HSE06 ΔSCF on r²SCAN geometries gives B substituting for Al complexed with a native N interstitial in wurtzite aluminum nitride (charge +3, atom: Al with 4 N at 1.83 to 2.31 Å, 3.1 Å from the defect) (remark: such values missed their lab check, which had only other elements) a core-level Al 2p binding-energy shift (relative to the perfect crystal) of 2.14 eV.

HSE06 ΔSCF on r²SCAN geometries predicts that Mg substituting for Al in α-alumina (space group R-3c, no. 167) (charge -1, atom: Al with 6 O at 1.89 to 1.93 Å, 2.7 Å from the defect) (remark: such values missed their lab check, which had only other elements) has a core-level Al 2p binding-energy shift (relative to the perfect crystal) of -0.57 eV.